Calculated properties

According to r²SCAN, YTaO4 (space group I41/amd) has a κl,avg (300 K) of 3.275 W m⁻¹ K⁻¹, a phonon thermal conductivity perpendicular to the c-axis at 300 K of 3.172 W m⁻¹ K⁻¹, a c-axis component of the lattice thermal conductivity tensor at 300 K of 3.482 W m⁻¹ K⁻¹ and a directionally averaged lattice thermal conductivity at 300 K without isotope scattering of 3.276 W m⁻¹ K⁻¹.